copper indium telluride (CuInTe2) [R3m, No. 160], neutral Te-on-In antisite defect, 28-atom cell by r2SCAN+D3(BJ) => DOS near EF (about ±0.4 eV) 0.255 states/eV per atom
La2Pt4Si3Sn [C222, No. 21], Ge replacing Si (5-fold site), 1 in 9 by r2SCAN+rVV10 => DOS near EF (about ±0.4 eV) 0.463 states/eV per atom